Relaxed structures from a DFT study of these cases:
- an N vacancy with added Cl near the interface of pseudomorphic Al0.25Ga0.75N on GaN(0001)
- an N vacancy near the interface of pseudomorphic Al0.25Ga0.75N on GaN(0001)

They can include metastable forms and reference structures, such as a clean host or a free molecule. Learned potentials proposed many of the starting structures, and made any amorphous part.

A periodic cell (Al20ClGa140N159), relaxed in r2SCAN:
320
Lattice="12.7344 0 0 0 11.0283 0 0 0 25.7721" pbc="T T T"
N 3.183 1.839 0.663
N 6.367 1.839 0.705
N 9.548 1.837 0.659
N 12.732 1.841 0.709
N 1.589 4.594 0.711
N 4.776 4.593 0.709
N 7.956 4.595 0.705
N 11.143 4.593 0.708
N -0.001 7.352 0.663
N 3.182 7.354 0.709
N 6.367 7.353 0.659
N 9.548 7.355 0.705
N 1.592 10.108 0.703
N 4.774 10.108 0.705
N 7.959 10.108 0.707
N 11.138 10.108 0.705
Ga 1.595 0.92 1.322
Ga 4.772 0.921 1.325
Ga 7.963 0.921 1.329
Ga 11.133 0.921 1.325
Ga 3.182 3.67 1.33
Ga 6.368 3.674 1.337
Ga 9.547 3.668 1.325
Ga 12.733 3.676 1.342
Ga 1.585 6.436 1.33
Ga 4.782 6.437 1.323
Ga 7.952 6.436 1.328
Ga 11.143 6.437 1.323
Ga 3.183 9.193 1.336
Ga 6.367 9.184 1.329
Ga 9.548 9.19 1.34
Ga 12.732 9.187 1.325
N 1.592 0.916 3.276
N 4.777 0.918 3.278
N 7.959 0.919 3.282
N 11.134 0.918 3.278
N 3.183 3.674 3.291
N 6.37 3.674 3.285
N 9.545 3.672 3.278
N 12.732 3.676 3.299
N 1.589 6.435 3.292
N 4.781 6.437 3.276
N 7.956 6.434 3.282
N 11.138 6.437 3.276
N 3.184 9.195 3.286
N 6.367 9.188 3.282
N 9.548 9.19 3.29
N 12.731 9.193 3.278
Ga 3.185 1.827 3.904
Ga 6.368 1.836 3.915
Ga 9.547 1.837 3.919
Ga 12.73 1.826 3.901
Ga 1.591 4.596 3.917
Ga 4.784 4.6 3.901
Ga 7.958 4.596 3.915
Ga 11.129 4.6 3.901
Ga 3.192 7.358 3.902
Ga 6.369 7.354 3.92
Ga 9.546 7.353 3.917
Ga 12.723 7.359 3.905
Ga 1.589 10.108 3.914
Ga 4.779 10.109 3.915
Ga 7.957 10.11 3.918
Ga 11.138 10.109 3.915
N 3.187 1.818 5.859
N 6.368 1.838 5.872
N 9.547 1.839 5.874
N 12.728 1.817 5.857
N 1.59 4.596 5.911
N 4.792 4.603 5.858
N 7.957 4.598 5.872
N 11.121 4.603 5.858
N 3.198 7.366 5.859
N 6.368 7.352 5.876
N 9.546 7.352 5.874
N 12.716 7.366 5.86
N 1.59 10.108 5.872
N 4.78 10.108 5.872
N 7.957 10.109 5.874
N 11.135 10.108 5.872
Ga 3.23 3.649 6.439
Ga 12.684 3.648 6.438
Ga 1.59 6.49 6.439
Ga 1.59 0.915 6.503
Ga 4.785 0.912 6.505
Ga 7.957 0.916 6.51
Ga 11.13 0.912 6.505
Ga 6.376 3.674 6.505
Ga 9.539 3.674 6.505
Ga 4.78 6.437 6.504
Ga 7.958 6.434 6.51
Ga 11.134 6.437 6.504
Ga 3.188 9.202 6.506
Ga 6.37 9.189 6.51
Ga 9.545 9.188 6.51
Ga 12.727 9.202 6.506
N 3.217 3.656 8.421
N 12.698 3.656 8.423
N 1.591 6.474 8.422
N 1.591 0.924 8.469
N 4.78 0.918 8.466
N 7.958 0.915 8.469
N 11.136 0.918 8.466
N 6.369 3.674 8.468
N 9.547 3.674 8.465
N 4.772 6.432 8.47
N 7.958 6.433 8.469
N 11.144 6.432 8.469
N 3.184 9.197 8.47
N 6.369 9.186 8.468
N 9.547 9.186 8.47
N 12.733 9.198 8.468
Ga 1.59 4.595 8.602
Ga 3.19 1.824 9.089
Ga 6.372 1.835 9.104
Ga 9.544 1.837 9.102
Ga 12.726 1.822 9.091
Ga 4.787 4.599 9.091
Ga 7.959 4.599 9.096
Ga 11.126 4.599 9.091
Ga 3.193 7.363 9.092
Ga 6.37 7.353 9.106
Ga 9.546 7.352 9.109
Ga 12.723 7.365 9.09
Ga 1.589 10.112 9.107
Ga 4.785 10.108 9.097
Ga 7.957 10.108 9.108
Ga 11.133 10.108 9.097
Cl 1.594 4.599 11.03
N 3.202 1.797 11.059
N 6.372 1.839 11.07
N 9.541 1.841 11.064
N 12.712 1.794 11.065
N 4.81 4.604 11.064
N 7.959 4.611 11.059
N 11.097 4.605 11.064
N 6.366 7.347 11.066
N 9.548 7.344 11.071
N 3.209 7.386 11.065
N 12.705 7.39 11.059
N 1.587 10.117 11.074
N 4.801 10.104 11.06
N 7.954 10.107 11.069
N 11.117 10.104 11.06
Ga 1.592 0.916 11.733
Ga 4.816 0.878 11.718
Ga 7.959 0.91 11.715
Ga 11.094 0.878 11.718
Ga 6.417 3.674 11.705
Ga 9.496 3.672 11.717
Ga 4.789 6.443 11.731
Ga 7.956 6.44 11.717
Ga 11.13 6.443 11.732
Ga 3.211 9.244 11.706
Ga 6.38 9.177 11.717
Ga 9.534 9.178 11.705
Ga 12.702 9.242 11.718
Ga 12.396 3.483 11.838
Ga 3.519 3.48 11.85
Ga 1.589 6.829 11.851
N 1.624 0.939 13.689
N 4.747 0.935 13.68
N 7.99 0.937 13.677
N 11.108 0.935 13.68
N 3.205 3.627 13.718
N 9.549 3.641 13.679
N 6.37 3.677 13.655
N 12.715 3.665 13.691
N 7.927 6.45 13.679
N 1.56 6.478 13.718
N 4.807 6.451 13.687
N 11.174 6.452 13.688
N 3.188 9.194 13.656
N 6.369 9.152 13.679
N 9.549 9.189 13.654
N 12.73 9.157 13.68
Al 3.187 1.809 14.324
Ga 6.373 1.838 14.305
Al 9.545 1.837 14.291
Ga 12.731 1.808 14.338
Ga 1.591 4.595 14.298
Ga 4.805 4.61 14.339
Ga 7.958 4.599 14.31
Ga 11.116 4.61 14.338
Ga 3.212 7.371 14.338
Al 6.374 7.356 14.292
Ga 9.542 7.357 14.305
Al 12.709 7.368 14.323
Ga 1.592 10.104 14.308
Ga 4.784 10.107 14.31
Ga 7.959 10.11 14.301
Ga 11.131 10.107 14.31
N 3.183 1.833 16.199
N 9.55 1.839 16.18
N 1.559 4.577 16.244
N 6.366 7.352 16.181
N 12.728 7.355 16.198
N 6.366 1.875 16.257
N 12.732 1.87 16.273
N 4.809 4.58 16.275
N 7.926 4.577 16.261
N 11.169 4.58 16.273
N 3.186 7.391 16.274
N 9.548 7.389 16.258
N 1.622 10.089 16.26
N 4.744 10.091 16.261
N 7.989 10.092 16.255
N 11.108 10.091 16.261
Ga 1.597 0.917 16.879
Ga 4.775 0.92 16.873
Ga 7.964 0.922 16.863
Ga 11.128 0.92 16.873
Ga 3.182 3.668 16.87
Al 6.371 3.673 16.869
Ga 9.544 3.665 16.873
Al 12.732 3.676 16.865
Ga 1.583 6.438 16.87
Ga 4.788 6.441 16.879
Ga 7.951 6.437 16.867
Ga 11.14 6.441 16.878
Al 3.184 9.195 16.87
Ga 6.369 9.183 16.866
Al 9.547 9.19 16.862
Ga 12.731 9.188 16.874
N 0.001 3.677 18.749
N 9.549 9.19 18.748
N 1.624 0.937 18.825
N 4.743 0.938 18.822
N 7.992 0.938 18.816
N 11.107 0.938 18.822
N 3.182 3.638 18.819
N 9.549 3.637 18.822
N 6.367 3.675 18.752
N 1.558 6.451 18.819
N 4.809 6.453 18.825
N 7.925 6.452 18.819
N 11.173 6.453 18.824
N -0.001 9.153 18.823
N 3.182 9.192 18.753
N 6.367 9.151 18.818
Al 3.184 1.838 19.424
Ga 6.368 1.844 19.426
Al 9.548 1.837 19.424
Ga 12.732 1.845 19.425
Ga 1.585 4.592 19.427
Ga 4.781 4.591 19.426
Ga 7.952 4.592 19.426
Ga 11.147 4.591 19.425
Al -0.001 7.352 19.424
Ga 3.183 7.36 19.426
Al 6.368 7.353 19.425
Ga 9.548 7.36 19.426
Ga 1.596 10.105 19.43
Ga 4.77 10.105 19.426
Ga 7.964 10.106 19.422
Ga 11.134 10.105 19.425
N 3.183 1.839 21.307
N 9.549 1.838 21.307
N -0.001 7.352 21.307
N 6.366 7.352 21.307
N 6.366 1.876 21.377
N 12.733 1.877 21.377
N 1.558 4.576 21.378
N 4.807 4.576 21.377
N 7.925 4.576 21.377
N 11.175 4.576 21.377
N 3.182 7.39 21.377
N 9.549 7.39 21.377
N 1.623 10.09 21.38
N 4.741 10.09 21.377
N 7.991 10.09 21.374
N 11.108 10.09 21.377
Ga 1.597 0.924 21.98
Ga 4.768 0.923 21.979
Ga 7.964 0.922 21.979
Ga 11.134 0.923 21.979
Ga 3.182 3.668 21.98
Al 6.366 3.676 21.98
Ga 9.549 3.668 21.979
Al 12.733 3.676 21.981
Ga 1.584 6.437 21.981
Ga 4.781 6.437 21.979
Ga 7.951 6.437 21.979
Ga 11.148 6.437 21.979
Al 3.183 9.19 21.98
Ga 6.367 9.183 21.979
Al 9.549 9.19 21.979
Ga 12.732 9.182 21.98
N 1.625 0.94 23.931
N 4.739 0.939 23.93
N 7.993 0.938 23.929
N 11.107 0.939 23.93
N 3.182 3.636 23.932
N 9.55 3.636 23.93
N -0.001 3.676 23.869
N 6.365 3.676 23.867
N 1.556 6.453 23.932
N 4.809 6.453 23.931
N 7.923 6.453 23.929
N 11.176 6.453 23.931
N 6.366 9.15 23.929
N 12.732 9.149 23.93
N 3.183 9.189 23.867
N 9.549 9.19 23.866
Al 3.183 1.838 24.54
Ga 6.367 1.842 24.529
Al 9.549 1.837 24.538
Ga 12.732 1.843 24.531
Ga 1.587 4.593 24.533
Ga 4.778 4.592 24.531
Ga 7.954 4.593 24.529
Ga 11.145 4.592 24.531
Ga 3.182 7.356 24.531
Al 6.367 7.353 24.538
Ga 9.549 7.357 24.529
Al 12.733 7.352 24.54
Ga 1.594 10.107 24.528
Ga 4.771 10.107 24.529
Ga 7.961 10.107 24.53
Ga 11.136 10.106 24.529

A periodic cell (Al20ClGa140N159, charge +1, net moment 1 μB), relaxed in r2SCAN:
320
Lattice="12.7344 0 0 0 11.0283 0 0 0 25.7721" pbc="T T T"
N 3.184 1.84 0.666
N 6.367 1.84 0.707
N 9.548 1.838 0.661
N 12.732 1.841 0.711
N 1.589 4.595 0.714
N 4.776 4.594 0.711
N 7.956 4.596 0.706
N 11.143 4.594 0.711
N 0 7.353 0.666
N 3.182 7.355 0.711
N 6.367 7.354 0.662
N 9.548 7.356 0.707
N 1.592 10.109 0.705
N 4.774 10.108 0.707
N 7.96 10.109 0.708
N 11.138 10.108 0.707
Ga 1.596 0.921 1.322
Ga 4.772 0.921 1.324
Ga 7.963 0.922 1.328
Ga 11.133 0.921 1.324
Ga 3.183 3.671 1.33
Ga 6.369 3.675 1.336
Ga 9.547 3.669 1.324
Ga 12.733 3.677 1.342
Ga 1.585 6.437 1.33
Ga 4.782 6.438 1.323
Ga 7.953 6.437 1.327
Ga 11.143 6.438 1.322
Ga 3.183 9.194 1.336
Ga 6.367 9.185 1.328
Ga 9.549 9.191 1.339
Ga 12.732 9.188 1.324
N 1.592 0.917 3.278
N 4.777 0.918 3.28
N 7.96 0.919 3.285
N 11.134 0.918 3.28
N 3.183 3.675 3.295
N 6.37 3.674 3.288
N 9.546 3.672 3.28
N 12.733 3.677 3.303
N 1.589 6.436 3.296
N 4.781 6.438 3.279
N 7.956 6.434 3.284
N 11.139 6.438 3.278
N 3.184 9.196 3.288
N 6.367 9.188 3.285
N 9.548 9.19 3.292
N 12.732 9.194 3.281
Ga 3.185 1.827 3.903
Ga 6.368 1.837 3.914
Ga 9.547 1.838 3.917
Ga 12.731 1.826 3.899
Ga 1.591 4.596 3.916
Ga 4.785 4.601 3.9
Ga 7.959 4.597 3.913
Ga 11.129 4.601 3.899
Ga 3.193 7.359 3.9
Ga 6.37 7.354 3.919
Ga 9.546 7.353 3.915
Ga 12.723 7.36 3.904
Ga 1.59 10.108 3.913
Ga 4.779 10.11 3.914
Ga 7.957 10.111 3.917
Ga 11.138 10.11 3.914
N 3.187 1.818 5.861
N 6.368 1.839 5.874
N 9.547 1.839 5.876
N 12.728 1.817 5.859
N 1.591 4.596 5.916
N 4.793 4.604 5.859
N 7.958 4.598 5.873
N 11.122 4.604 5.859
N 3.199 7.366 5.86
N 6.368 7.353 5.877
N 9.547 7.352 5.875
N 12.716 7.367 5.862
N 1.59 10.109 5.875
N 4.78 10.109 5.874
N 7.957 10.11 5.876
N 11.135 10.109 5.874
Ga 3.232 3.648 6.435
Ga 12.683 3.648 6.434
Ga 1.591 6.492 6.436
Ga 1.59 0.915 6.501
Ga 4.785 0.912 6.503
Ga 7.957 0.916 6.507
Ga 11.13 0.912 6.503
Ga 6.376 3.674 6.502
Ga 9.539 3.675 6.503
Ga 4.78 6.437 6.502
Ga 7.958 6.434 6.507
Ga 11.134 6.437 6.502
Ga 3.188 9.202 6.503
Ga 6.37 9.189 6.507
Ga 9.545 9.188 6.507
Ga 12.727 9.203 6.504
N 3.217 3.657 8.42
N 12.698 3.656 8.422
N 1.591 6.474 8.421
N 1.591 0.925 8.47
N 4.78 0.918 8.465
N 7.958 0.916 8.468
N 11.136 0.918 8.465
N 6.368 3.675 8.467
N 9.547 3.675 8.465
N 4.771 6.432 8.47
N 7.958 6.434 8.468
N 11.144 6.432 8.47
N 3.183 9.197 8.47
N 6.369 9.186 8.467
N 9.547 9.186 8.469
N 12.733 9.198 8.467
Ga 1.59 4.596 8.591
Ga 3.19 1.825 9.087
Ga 6.372 1.835 9.101
Ga 9.544 1.837 9.099
Ga 12.726 1.823 9.088
Ga 4.787 4.599 9.088
Ga 7.959 4.6 9.093
Ga 11.126 4.599 9.088
Ga 3.192 7.363 9.089
Ga 6.37 7.353 9.103
Ga 9.546 7.352 9.105
Ga 12.723 7.365 9.087
Ga 1.589 10.113 9.104
Ga 4.785 10.108 9.093
Ga 7.957 10.108 9.104
Ga 11.133 10.108 9.093
Cl 1.594 4.6 11.022
N 3.203 1.799 11.057
N 6.372 1.839 11.067
N 9.542 1.842 11.061
N 12.712 1.795 11.062
N 4.81 4.603 11.061
N 7.96 4.612 11.055
N 11.099 4.603 11.061
N 6.365 7.347 11.062
N 9.55 7.344 11.068
N 3.207 7.387 11.062
N 12.708 7.39 11.057
N 1.587 10.118 11.071
N 4.802 10.104 11.056
N 7.955 10.107 11.066
N 11.117 10.104 11.056
Ga 1.592 0.916 11.73
Ga 4.817 0.877 11.715
Ga 7.959 0.91 11.712
Ga 11.094 0.877 11.714
Ga 6.418 3.674 11.702
Ga 9.496 3.673 11.714
Ga 4.788 6.442 11.728
Ga 7.956 6.44 11.714
Ga 11.13 6.443 11.729
Ga 3.212 9.245 11.703
Ga 6.38 9.177 11.714
Ga 9.534 9.179 11.702
Ga 12.702 9.243 11.715
Ga 3.515 3.483 11.846
Ga 12.401 3.485 11.833
Ga 1.589 6.823 11.846
N 6.368 3.677 13.649
N 3.186 9.194 13.649
N 9.548 9.189 13.648
N 1.623 0.939 13.683
N 4.746 0.936 13.673
N 7.99 0.937 13.671
N 11.108 0.936 13.673
N 3.204 3.628 13.711
N 9.549 3.642 13.673
N 12.714 3.665 13.685
N 7.927 6.45 13.673
N 1.56 6.478 13.711
N 4.806 6.452 13.681
N 11.174 6.452 13.682
N 6.368 9.153 13.673
N 12.73 9.158 13.673
Al 3.186 1.81 14.321
Ga 6.372 1.838 14.303
Al 9.545 1.837 14.288
Ga 12.731 1.808 14.335
Ga 1.591 4.596 14.294
Ga 4.805 4.611 14.336
Ga 7.958 4.599 14.307
Ga 11.115 4.611 14.335
Ga 3.212 7.371 14.336
Al 6.374 7.356 14.289
Ga 9.542 7.358 14.303
Al 12.708 7.368 14.32
Ga 1.592 10.104 14.306
Ga 4.784 10.107 14.307
Ga 7.959 10.11 14.299
Ga 11.131 10.107 14.307
N 3.183 1.833 16.194
N 9.55 1.84 16.175
N 1.559 4.578 16.236
N 6.366 7.352 16.176
N 12.728 7.355 16.193
N 7.989 10.092 16.25
N 6.366 1.875 16.252
N 12.733 1.87 16.267
N 4.809 4.58 16.269
N 7.926 4.578 16.255
N 11.169 4.58 16.267
N 3.186 7.391 16.268
N 9.548 7.389 16.252
N 1.622 10.09 16.254
N 4.744 10.091 16.255
N 11.109 10.092 16.255
Ga 1.597 0.917 16.878
Ga 4.775 0.92 16.872
Ga 7.964 0.922 16.862
Ga 11.128 0.921 16.872
Ga 3.182 3.668 16.869
Al 6.37 3.674 16.867
Ga 9.544 3.666 16.872
Al 12.732 3.676 16.863
Ga 1.583 6.438 16.869
Ga 4.788 6.442 16.878
Ga 7.951 6.438 16.866
Ga 11.14 6.442 16.877
Al 3.184 9.196 16.868
Ga 6.369 9.183 16.864
Al 9.547 9.191 16.86
Ga 12.731 9.189 16.873
N 0.001 3.678 18.745
N 6.367 3.676 18.749
N 3.182 9.192 18.75
N 9.549 9.191 18.744
N 1.624 0.938 18.821
N 4.743 0.939 18.818
N 7.991 0.939 18.812
N 11.107 0.939 18.817
N 3.181 3.639 18.814
N 9.549 3.638 18.818
N 1.558 6.452 18.814
N 4.808 6.454 18.821
N 7.925 6.453 18.815
N 11.173 6.454 18.821
N -0.001 9.154 18.819
N 6.366 9.152 18.814
Al 3.184 1.839 19.423
Ga 6.368 1.845 19.425
Al 9.548 1.838 19.423
Ga 12.732 1.846 19.425
Ga 1.585 4.592 19.427
Ga 4.781 4.592 19.425
Ga 7.952 4.593 19.425
Ga 11.147 4.592 19.425
Al -0.001 7.353 19.423
Ga 3.182 7.36 19.426
Al 6.368 7.354 19.424
Ga 9.548 7.361 19.425
Ga 1.597 10.106 19.43
Ga 4.77 10.106 19.425
Ga 7.964 10.107 19.422
Ga 11.134 10.106 19.425
N 3.183 1.84 21.306
N 9.549 1.839 21.305
N 0 7.352 21.306
N 6.366 7.353 21.306
N -0.001 1.878 21.375
N 6.367 1.877 21.375
N 1.558 4.577 21.376
N 4.807 4.577 21.375
N 7.925 4.577 21.375
N 11.175 4.577 21.375
N 3.182 7.391 21.376
N 9.55 7.391 21.375
N 1.623 10.091 21.378
N 4.742 10.091 21.375
N 7.991 10.091 21.373
N 11.108 10.091 21.375
Ga 1.597 0.925 21.98
Ga 4.768 0.923 21.979
Ga 7.965 0.923 21.979
Ga 11.135 0.924 21.979
Ga 3.183 3.669 21.981
Al 6.366 3.676 21.98
Ga 9.55 3.669 21.979
Al 12.733 3.677 21.981
Ga 1.584 6.438 21.981
Ga 4.781 6.438 21.98
Ga 7.951 6.438 21.979
Ga 11.148 6.438 21.979
Al 3.183 9.191 21.98
Ga 6.367 9.184 21.979
Al 9.549 9.191 21.979
Ga 12.732 9.183 21.98
N 1.625 0.941 23.932
N 4.739 0.94 23.931
N 7.993 0.939 23.93
N 11.107 0.94 23.931
N 3.182 3.637 23.933
N 9.55 3.637 23.931
N -0.001 3.677 23.87
N 6.366 3.677 23.868
N 1.556 6.453 23.933
N 4.809 6.454 23.932
N 7.923 6.454 23.93
N 11.176 6.454 23.932
N 12.733 9.15 23.931
N 3.183 9.19 23.868
N 6.367 9.151 23.93
N 9.549 9.191 23.867
Al 3.183 1.839 24.54
Ga 6.367 1.843 24.529
Al 9.549 1.838 24.538
Ga 12.733 1.843 24.531
Ga 1.587 4.594 24.533
Ga 4.778 4.593 24.531
Ga 7.954 4.594 24.529
Ga 11.145 4.593 24.531
Al -0.001 7.353 24.54
Ga 3.182 7.357 24.531
Al 6.367 7.353 24.538
Ga 9.549 7.358 24.529
Ga 1.594 10.107 24.527
Ga 4.771 10.107 24.529
Ga 7.962 10.108 24.53
Ga 11.137 10.107 24.529

A periodic cell (Al20ClGa140N159, charge +2), relaxed in HSE06:
320
Lattice="12.7344 0 0 0 11.0283 0 0 0 25.7721" pbc="T T T"
N 3.184 1.84 0.671
N 6.367 1.84 0.71
N 9.548 1.838 0.666
N 12.732 1.842 0.716
N 1.589 4.595 0.719
N 4.776 4.594 0.715
N 7.956 4.596 0.71
N 11.144 4.594 0.715
N 0 7.353 0.671
N 3.181 7.355 0.716
N 6.367 7.354 0.666
N 9.548 7.356 0.71
N 1.593 10.108 0.709
N 4.774 10.108 0.711
N 7.96 10.109 0.712
N 11.138 10.108 0.711
Ga 1.595 0.92 1.321
Ga 4.773 0.921 1.323
Ga 7.962 0.921 1.326
Ga 11.133 0.921 1.323
Ga 3.183 3.672 1.33
Ga 6.369 3.675 1.336
Ga 9.547 3.67 1.323
Ga 12.733 3.677 1.343
Ga 1.586 6.437 1.33
Ga 4.782 6.438 1.321
Ga 7.953 6.437 1.326
Ga 11.143 6.438 1.321
Ga 3.183 9.194 1.336
Ga 6.367 9.185 1.327
Ga 9.548 9.191 1.34
Ga 12.732 9.188 1.323
N 1.592 0.916 3.283
N 4.777 0.918 3.285
N 7.959 0.919 3.289
N 11.134 0.918 3.285
N -0.001 3.677 3.31
N 3.182 3.675 3.302
N 6.37 3.674 3.293
N 9.546 3.672 3.285
N 1.589 6.435 3.303
N 4.781 6.438 3.283
N 7.956 6.434 3.289
N 11.138 6.438 3.283
N 3.184 9.196 3.294
N 6.367 9.188 3.289
N 9.548 9.19 3.297
N 12.732 9.194 3.286
Ga 3.185 1.826 3.901
Ga 6.369 1.837 3.912
Ga 9.547 1.838 3.916
Ga 12.731 1.825 3.898
Ga 1.591 4.596 3.916
Ga 4.785 4.601 3.898
Ga 7.959 4.597 3.912
Ga 11.128 4.601 3.898
Ga 3.193 7.359 3.899
Ga 6.37 7.354 3.917
Ga 9.546 7.353 3.914
Ga 12.722 7.36 3.902
Ga 1.59 10.108 3.912
Ga 4.779 10.11 3.913
Ga 7.957 10.111 3.915
Ga 11.138 10.11 3.913
N 3.187 1.817 5.865
N 6.368 1.839 5.878
N 9.547 1.839 5.88
N 12.729 1.816 5.864
N 1.591 4.596 5.93
N 4.793 4.604 5.864
N 7.958 4.598 5.878
N 11.121 4.604 5.863
N 3.199 7.367 5.865
N 6.368 7.352 5.881
N 9.547 7.352 5.88
N 12.716 7.367 5.866
N 1.59 10.109 5.88
N 4.78 10.109 5.879
N 7.957 10.11 5.879
N 11.136 10.109 5.879
Ga 3.235 3.647 6.432
Ga 12.68 3.646 6.431
Ga 1.591 6.495 6.432
Ga 1.59 0.915 6.499
Ga 4.786 0.912 6.501
Ga 7.957 0.916 6.505
Ga 11.13 0.912 6.501
Ga 6.376 3.674 6.5
Ga 9.539 3.675 6.501
Ga 4.78 6.437 6.5
Ga 7.958 6.434 6.505
Ga 11.134 6.437 6.5
Ga 3.188 9.202 6.502
Ga 6.371 9.189 6.505
Ga 9.544 9.188 6.504
Ga 12.727 9.203 6.502
N 3.215 3.657 8.421
N 12.698 3.656 8.423
N 1.59 6.474 8.422
N 1.59 0.926 8.474
N 4.779 0.919 8.468
N 7.957 0.916 8.471
N 11.137 0.919 8.468
N 6.367 3.675 8.47
N 9.547 3.675 8.467
N 4.769 6.432 8.474
N 7.958 6.434 8.469
N 11.145 6.432 8.473
N 3.182 9.197 8.473
N 6.368 9.186 8.468
N 9.547 9.186 8.471
N 12.733 9.197 8.47
Ga 1.59 4.596 8.571
Ga 3.19 1.826 9.085
Ga 6.372 1.836 9.099
Ga 9.544 1.837 9.096
Ga 12.725 1.824 9.086
Ga 4.786 4.598 9.087
Ga 7.959 4.6 9.09
Ga 11.126 4.598 9.086
Ga 3.191 7.363 9.087
Ga 6.37 7.353 9.1
Ga 9.545 7.352 9.102
Ga 12.724 7.365 9.085
Ga 1.589 10.113 9.101
Ga 4.786 10.108 9.09
Ga 7.957 10.107 9.101
Ga 11.132 10.108 9.09
Cl 1.595 4.599 11.015
N 3.205 1.801 11.057
N 6.372 1.84 11.066
N 9.544 1.843 11.06
N 12.711 1.797 11.062
N 4.807 4.6 11.062
N 7.96 4.612 11.052
N 11.102 4.601 11.061
N 6.364 7.346 11.061
N 9.552 7.343 11.066
N 3.204 7.386 11.063
N 12.712 7.389 11.057
N 1.588 10.118 11.07
N 4.802 10.104 11.053
N 7.955 10.107 11.064
N 11.118 10.104 11.053
Ga 1.593 0.917 11.729
Ga 4.818 0.876 11.712
Ga 7.96 0.91 11.71
Ga 11.094 0.876 11.711
Ga 6.42 3.675 11.699
Ga 9.496 3.673 11.711
Ga 4.788 6.442 11.726
Ga 7.956 6.44 11.712
Ga 11.132 6.443 11.727
Ga 3.214 9.245 11.7
Ga 6.38 9.176 11.711
Ga 9.535 9.178 11.699
Ga 12.701 9.243 11.712
Ga 3.51 3.485 11.845
Ga 12.408 3.488 11.83
Ga 1.589 6.816 11.845
N 6.367 3.677 13.643
N 3.185 9.194 13.644
N 9.548 9.189 13.644
N 1.621 0.939 13.678
N 4.746 0.936 13.667
N 7.988 0.937 13.667
N 11.11 0.936 13.667
N 3.204 3.629 13.705
N 9.549 3.643 13.667
N 12.714 3.665 13.679
N 7.928 6.449 13.668
N 1.561 6.477 13.705
N 4.803 6.451 13.677
N 11.173 6.451 13.677
N 6.367 9.155 13.668
N 12.731 9.159 13.668
Al 3.186 1.81 14.319
Ga 6.372 1.839 14.302
Al 9.545 1.837 14.286
Ga 12.731 1.809 14.336
Ga 1.589 4.595 14.294
Ga 4.806 4.611 14.337
Ga 7.956 4.598 14.306
Ga 11.116 4.61 14.335
Ga 3.212 7.373 14.336
Al 6.374 7.357 14.287
Ga 9.541 7.359 14.303
Al 12.708 7.369 14.319
Ga 1.593 10.104 14.306
Ga 4.782 10.107 14.306
Ga 7.96 10.109 14.298
Ga 11.13 10.107 14.306
N 3.183 1.834 16.19
N 9.55 1.84 16.172
N 6.366 1.875 16.247
N 1.56 4.578 16.231
N 7.927 4.578 16.25
N 6.366 7.352 16.173
N 9.549 7.388 16.248
N 12.729 7.355 16.189
N 1.621 10.091 16.25
N 4.744 10.092 16.249
N 7.988 10.093 16.245
N 11.111 10.093 16.249
N -0.001 1.869 16.263
N 4.808 4.581 16.264
N 11.168 4.581 16.263
N 3.186 7.39 16.264
Ga 1.599 0.918 16.879
Ga 4.774 0.921 16.872
Ga 7.966 0.923 16.863
Ga 11.127 0.922 16.872
Ga 3.183 3.667 16.869
Al 6.371 3.674 16.867
Ga 9.544 3.664 16.872
Al 12.732 3.677 16.863
Ga 1.582 6.439 16.869
Ga 4.789 6.442 16.879
Ga 7.95 6.439 16.866
Ga 11.142 6.442 16.878
Al 3.184 9.196 16.868
Ga 6.369 9.182 16.864
Al 9.547 9.191 16.859
Ga 12.731 9.188 16.874
N 0.001 3.678 18.743
N 6.367 3.676 18.747
N 3.182 9.192 18.748
N 9.55 9.191 18.742
N 1.623 0.937 18.819
N 4.743 0.938 18.815
N 7.99 0.938 18.81
N 11.108 0.938 18.815
N 3.181 3.64 18.812
N 9.549 3.639 18.815
N 1.558 6.451 18.812
N 4.808 6.453 18.819
N 7.925 6.452 18.812
N 11.173 6.453 18.818
N -0.001 9.155 18.816
N 6.366 9.153 18.811
Al 3.184 1.839 19.424
Ga 6.368 1.846 19.426
Al 9.548 1.838 19.424
Ga 12.732 1.847 19.427
Ga 1.584 4.592 19.429
Ga 4.782 4.591 19.427
Ga 7.951 4.593 19.427
Ga 11.148 4.591 19.426
Al -0.001 7.353 19.424
Ga 3.182 7.362 19.427
Al 6.368 7.354 19.424
Ga 9.548 7.362 19.426
Ga 1.598 10.105 19.431
Ga 4.769 10.105 19.427
Ga 7.965 10.106 19.422
Ga 11.133 10.105 19.427
N 3.183 1.84 21.307
N 9.55 1.839 21.306
N 0 7.352 21.307
N 6.366 7.353 21.307
N -0.001 1.877 21.376
N 6.367 1.876 21.375
N 1.559 4.577 21.377
N 4.806 4.577 21.376
N 7.926 4.577 21.376
N 11.174 4.577 21.375
N 3.182 7.39 21.376
N 9.55 7.39 21.375
N 1.623 10.092 21.379
N 4.742 10.091 21.376
N 7.99 10.091 21.372
N 11.109 10.091 21.376
Ga 1.599 0.925 21.981
Ga 4.767 0.924 21.98
Ga 7.966 0.923 21.98
Ga 11.134 0.924 21.98
Al -0.001 3.677 21.983
Ga 3.183 3.668 21.982
Al 6.366 3.677 21.981
Ga 9.55 3.668 21.98
Ga 1.583 6.438 21.983
Ga 4.782 6.438 21.981
Ga 7.95 6.438 21.98
Ga 11.149 6.438 21.98
Al 3.183 9.191 21.982
Ga 6.367 9.182 21.98
Al 9.549 9.191 21.98
Ga 12.732 9.181 21.981
N 1.625 0.941 23.935
N 4.74 0.94 23.933
N 7.992 0.939 23.932
N 11.108 0.94 23.933
N 3.182 3.638 23.936
N 9.55 3.637 23.933
N -0.001 3.677 23.873
N 6.365 3.677 23.871
N 1.557 6.453 23.936
N 4.808 6.453 23.935
N 7.924 6.454 23.932
N 11.176 6.453 23.934
N 3.183 9.19 23.872
N 6.367 9.152 23.932
N 9.549 9.191 23.87
N 12.733 9.151 23.934
Al 3.183 1.839 24.542
Ga 6.367 1.843 24.529
Al 9.549 1.838 24.539
Ga 12.733 1.844 24.532
Ga 1.586 4.593 24.534
Ga 4.779 4.593 24.532
Ga 7.954 4.594 24.529
Ga 11.146 4.593 24.532
Al -0.001 7.353 24.542
Ga 3.182 7.358 24.532
Al 6.367 7.353 24.539
Ga 9.549 7.359 24.529
Ga 1.595 10.107 24.528
Ga 4.771 10.107 24.529
Ga 7.962 10.107 24.531
Ga 11.136 10.107 24.529
